DFT results

compound, symmetry, case, method, remark, result
TaTi5C4Si2, "P3m1, #156", -, r2SCAN, -, lattice parameter a 3.077 Å; lattice constant c 17.76 Å
Al3As2Sb, P3m1, "(11-20) surface, 4.1 Å film", PET-OMat-S+D3(BJ) (machine-learned potential), -, surface energy 0.71 J/m^2
NiSnAs2, "R3m, #160", -, PET-OMat-S (machine-learned potential), -, isotropic shear modulus μ (Hill approximation) 14.84 GPa; Young's modulus (Voigt–Reuss–Hill average) 41.41 GPa; C11 90.76 GPa; C12 56.67 GPa; C13 49.50 GPa; C33 98.87 GPa
CuSnO2, P4mm, "sheet, 1 layer", r2SCAN+D3(BJ), doubtful, density of states within about 0.2 eV of the Fermi energy 0.213 states/eV per atom
Ga2PAs, R3m, "(11-20) surface, 5.8 Å film", r2SCAN, -, EA 4.94 eV
ordered Hg0.25Zn0.75S0.5Se0.5, "Pmm2, #25", -, HSE06@PBE, -, calculated max. energy gap near E_F 1.609 eV; calculated HOMO-LUMO energy gap ΔE_HL 1.609 eV
PtCu3, "C2/m, #12", "(010) slab, 8.1 Å thick layer", MEAM (force field), -, surface energy 1.71 J/m^2
In2AlAs3, "I-4m2, #119", "(100) slab, 8.4 Å thick layer", HSE06@PBE, -, ionization energy 5.35 eV